| crystal | space group | case | functional | remark | substitution energy E_sub [eV] |
|---|---|---|---|---|---|
| Sr2OTe | Cmcm, orthorhombic | Sb-for-Te substitution, 1 in every 8 substituted | hybrid DFT (HSE06) | - | 2.25 |
| In7P2As2Sb3 | I-4m2 | Bi substituting for Sb (site 1 of 2), 1 in 6 | PET-OMat-S (machine-learned potential) | - | 0.37 |
| ordered ZnSe0.75Te0.25 | Pmm2, orthorhombic | S-for-Te substitution, 1 in every 4 substituted | r²SCAN+D3(BJ) | - | -0.80 |
| zinc selenide | R3m, rhombohedral | Al-for-Zn substitution (site 1 of 3), 1 in every 12 substituted | DFT (PBEsol) | - | 1.07 |
| BaAg2Bi2 | P-1, triclinic | In-for-Ag substitution (6-fold site), 1 in every 12 substituted | r²SCAN+rVV10+SOC | doubtful: it includes the strain energy of another functional's geometry | -0.02 |
| Ga7Te10 | R32 | Al substituting for Ga (site 1 of 3), 1 in 14 | hybrid DFT (HSE06) | - | -0.12 |
| K2SrZn2S4 | C2/m, monoclinic | Sb-for-S substitution (3-fold site), 1 in every 24 substituted | hybrid DFT (HSE06) | - | 2.92 |
| Mg5In | C2, monoclinic | Zn-for-Mg substitution (site 5 of 5), 1 in every 50 substituted | SevenNet-l3i5 (machine-learned potential) | - | 0.04 |
| ilmenite-type zinc metagermanate | - | Cr-for-Ge substitution, 1 in every 8 substituted | DFT (r2SCAN) | doubtful: the run may have ended in a false, metastable or unconverged electronic or spin state | -0.43 |
| Sr2In | P31m, trigonal | Mg-for-In substitution (6-fold site), 1 in every 9 substituted | vdW-DF2 | doubtful: it includes the strain energy of another functional's geometry | 1.22 |
| D03 Fe3Ga | Fm-3m | Sc substituting for Fe (next to 8 Fe), 1 in 24 | r²SCAN+rVV10 | doubtful: it includes the strain energy of another functional's geometry | 0.52 |
| MnRh2In | Fm-3m, cubic | Zn-for-In substitution, 1 in every 8 substituted | DFT (r2SCAN) | not the ground state | 0.62 |
| ordered Sn0.5Si0.5O2 | Cmmm, orthorhombic | Bi-for-Si substitution, 1 in every 4 substituted | DFT (PBEsol) | - | 5.96 |
| cubic yttrium oxide | - | Ru-for-Y substitution (site 1 of 2), 1 in every 16 substituted | DFT (PBEsol) | - | 8.51 |
| Ag3PSe4 | Pmn21, orthorhombic | Ni-for-Ag substitution (site 2 of 2), 1 in every 12 substituted | hybrid DFT (HSE06) | doubtful: it includes the strain energy of another functional's geometry | -0.18 |
| trigonal GST-147 | - | Re-for-Sb substitution (site 1 of 2), 1 in every 12 substituted | DFT-LDA | doubtful: it includes the strain energy of another functional's geometry | 1.92 |
| Ti4Co3 | R-3 | Sc substituting for Ti (next to 7 Co and 7 Ti), 1 in 16 | DFT (r2SCAN) | - | 0.25 |
| PtPdAl | Pnma, orthorhombic | Si-for-Al substitution, 1 in every 8 substituted | DFT (r2SCAN) | - | 0.78 |
| gallium diiodide | C2/m, monoclinic | Ge-for-Ga substitution, 1 in every 8 substituted | optB88-vdW | doubtful: it includes the strain energy of another functional's geometry | 1.09 |
| BaCu2Sb2Se6 | P-1, triclinic | As-for-Se substitution (next to 1 Cu and 2 Sb), 1 in every 18 substituted | hybrid DFT (HSE06) | doubtful: it includes the strain energy of another functional's geometry | 1.66 |
| B2 CoFe | Pm-3m, cubic | Au-for-Co substitution, 1 in every 16 substituted | SCAN+rVV10 | doubtful: it includes the strain energy of another functional's geometry | 1.02 |
| InGa4AlSb6 | Pm, monoclinic | Ge-for-Al substitution, 1 in every 4 substituted | DFT (r2SCAN) | doubtful | 1.19 |
| α-cristobalite germanium dioxide | - | Sn-for-Ge substitution, 1 in every 8 substituted | TM | doubtful: it includes the strain energy of another functional's geometry | 0.83 |
| La5AlSe8 | I-4, tetragonal | Br-for-Se substitution (site 1 of 2), 1 in every 16 substituted | DFT (PBEsol) | - | 0.37 |
| pyrite-type ruthenium dioxide | - | Rh-for-Ru substitution, 1 in every 8 substituted | r²SCAN+D3(BJ)-ATM | - | 0.41 |
| Sr3NBi | Pm-3m, cubic | S-for-N substitution, 1 in every 7 substituted | DFT (r2SCAN) | - | -1.87 |
| In5Ga3P5Sb3 | P1, triclinic | Ru-for-Ga substitution (site 2 of 3), 1 in every 6 substituted | OFR2 | doubtful: it includes the strain energy of another functional's geometry | 1.83 |
| SrPdPt2O6 | Cmmm, orthorhombic | Bi-for-Pd substitution, 1 in every 4 substituted | r²SCAN+rVV10 | - | 0.07 |
| CaLaRu2Sn2 | P4mm | Bi substituting for Sn (site 2 of 2), 1 in 8 | PET-OMat-S (machine-learned potential) | - | 0.38 |
| ZnAlPS | R3m, rhombohedral | Ga-for-Zn substitution, 1 in every 16 substituted | MS0 | doubtful: it includes the strain energy of another functional's geometry | 1.87 |
| Ba5Al6 | P-6m2, hexagonal | K-for-Ba substitution (5-fold site), 1 in every 15 substituted | DFT-LDA | doubtful: it includes the strain energy of another functional's geometry | 1.03 |
| MgY4Ga3 | P4/mmm | Ag substituting for Mg, 1 in 4 | hybrid DFT (HSE06) | - | -0.52 |